According to DFT-HSE06, W at the Hf position (WHf) in monoclinic hafnia (space group #14) (charge 0, spin 1, about C1 symmetry, nucleus: O with 1 W at 2.14 Å and 3 Hf at 2.16 to 2.24 Å, 2.14 Å from the atom with the most spin) has a smallest-magnitude principal value of the ¹⁷O hyperfine tensor of 0.85 MHz, an intermediate-magnitude principal value of the ¹⁷O hyperfine tensor of -3.44 MHz, an oxygen-17 hyperfine interaction tensor eigenvalue farthest from zero of 5.20 MHz and an A$_{iso}$^core(¹⁷O) of 1.51 MHz.